compound, functional, remark, dissociation energy at 0 K [eV]
the gas-phase dissociation B(SiCl3)Cl2⁺ → B(SiCl3)Cl + Cl⁺, ωB97M-V//ωB97X-D3(BJ), not checked against measurements, 8.21